Calculated properties

Crystal & Symmetry & lab value & Method & Result \\
\hline
Ag3BaO10Ta3 & Fmm2 & - & DFT (PBE) & density 7.88 g/cm³; energy above competing phases 52 meV/atom; cohesive energy 5.98 eV/atom \\
Cu7O8Pd2 & P2/m & - & a learned potential, which relaxed it where DFT didn't & volume, as a learned potential alone relaxes it 12.38 Å³ per atom; formation energy, as a learned potential alone relaxes it -0.576 eV per atom; energy above rivals, as a learned potential alone relaxes it 134 meV per atom \\
GaI3 & Cmcm & formation enthalpy = -239.3 kJ/mol (298.15 K) & r2SCAN+D4 & energy of formation -0.49 eV per atom \\
CoO3Rb2 & Cmcm & - & r2SCAN+U & volume 19.9 Å³ per atom \\
BeCN2 & Cm & - & r2SCAN+rVV10 & energy of formation -0.53 eV per atom \\
CsK2P & P63mc & - & r2SCAN+rVV10 & volume 37.6 Å³ per atom \\
Cl3CrCs & C2/c & - & r2SCAN+U & calculated least direct gap 1.70 eV \\
K2PtS2 & P-62m & - & r2SCAN+rVV10 & density 4.56 g/cm³; cohesive energy 3.85 eV/atom \\